DFT results

ordered TaAs0.5P0.5 [Pc]
functional: r2SCAN
remark: doubtful: it includes the strain energy of another functional's geometry
excess enthalpy over a mechanical mixture of I41md TaP and I41md TaAs: 19.08 meV atom⁻¹